Calculated properties

We ran TM on a Zr-on-Ca substitution (Zr_Ca) in CaCu₄In (#216) (1 in 4) (remark: doubtful: it includes the strain energy of another functional's geometry) and found that its substitution energy is -0.51 eV.
When a Co₃Al(112̄0) slab (#187) (3.8 Å film) is calculated with PBEsol, the electron work function is 4.31 eV.
We ran HSE06+D3(BJ) on the neutral Ti vacancy (Vac_Ti) in Ti₃VTe₈ (#166) (24-atom cell) and found that its total magnetic moment per cell is 3.015 μB and its maximum local spin moment is 1.931 μB.
When a Nb₃Mo₂Ru(010) slab (#65) (20.2 Å film) is calculated with HISS, the electron work function is 4.35 eV.
We ran r²SCAN on an As-on-Se substitution (As_Se) (site 2 of 6) in MgCd₂Se₃ (#8) (1 in 12) (remark: doubtful: the moment doesn't fit the electron count, so bands are partly filled on this k-mesh) and found that its total magnetic moment per cell is 0.778 μB and its maximum local spin moment is 0.280 μB.
When TcCl3 (C2/m) is calculated with rMS-RPBEl, the density of states N(E) averaged over approximately EF ± 0.4 eV is 0.629 states/eV per atom.
We ran optB88-vdW on Hf₃Zr₃ZnBi₂ (#157) and found that its density of states N(E) averaged over approximately EF ± 0.4 eV is 0.674 states/eV per atom.
We ran r²SCAN on RaI₄ (#2) (remark: doubtful) and found that its electron effective mass is 0.62 m_0.